DFT results

When wurtzite GaN with Li on 8.33% of the cation sites and Zr on 16.7% of the cation sites (stress-free, one quasi-random Ga36Zr8Li4N48 cell) is calculated with r²SCAN+rVV10, the (Z*11 + Z*22)/2 of N, mean, with axis 3 along c is -2.76 e and the mean transverse (Born) effective charge Z*T of N for displacement and polarization along c is -2.92 e.
We ran r²SCAN+rVV10 on wurtzite GaN with Ca on 12.5% of the cation sites and Ge on 12.5% of the cation sites (stress-free, one quasi-random Ga36Ca6Ge6N48 cell) and found that its (Z*11 + Z*22)/2 of N, mean, with axis 3 along c is -2.67 e and its mean transverse (Born) effective charge Z*T of N for displacement and polarization along c is -2.76 e.